Simulation summary

amorphous InGaZnO4 with a low mass density of 4.75 g cm⁻³, In atom (bonded to 4 O; 3.43 Å from the defect) at interstitial H (charge -1; as H on metal; nearest metals Ga at 1.7 Å, Zn at 1.8 Å, Ga at 3.1 Å, In at 3.4 Å and In at 3.5 Å) | LAK on r²SCAN geometries (remark: such values missed their lab check, which had only other elements; a learned potential made the glass; usually not the lowest form at this charge) | ¹¹⁵In quadrupolar coupling constant C_Q 260 MHz